Computed values

crystal & symmetry & method & result \\
\hline
monoclinic Pt$_{3}$CoFe$_{2}$ & P2/m, no. 10 & r²SCAN+rVV10 & computed band gap 0.00 eV \\
CaMn2O5 & Pmmn & AM05 & net moment 0.00 μB/atom \\